Crystal  Symmetry  System  Method  Remark  Substitution energy [eV]
Sc3Co2In4  P-6  Rh_Co defect (6-fold site), 1 in 6  r²SCAN+rVV10  -  -1.49
CeSi2  I4_1/amd  Ge_Si defect, 1 in 20  MS-B86bl  doubtful: it includes the strain energy of another functional's geometry  0.08
RuIrO4  Cmmm  N_O defect (next to 2 Ir and 1 Ru), 1 in 16  DFT (PBEsol)  -  1.98
Al4As3Sb  Cm  Cd_Al defect (site 3 of 6), 1 in 24  DFT (PBEsol)  doubtful  1.02
HfWCr4  F-43m  Mn_Cr defect, 1 in 16  r2SCAN meta-GGA  -  0.08
Y2ScIn3Se6  C2/m  Gd_Y defect, 1 in 6  r2SCAN meta-GGA  -  0.18
Mo2PtAl9  R3  Zn substituting for Al (site 3 of 5), 1 in 36  SOGGA  -  0.49
Ca4Cu3Al  Pmm2  Li substituting for Cu (site 1 of 3), 1 in 12  r2SCAN meta-GGA  -  0.37